Simulation summary

BLYP gives MgMn3SSeTe2 [Cm] a magnetization M of 1.9 μ_B/atom.
GGA-PBEsol gives L21 AlCrNi2 a magnetization M of 0.8 μ_B/atom.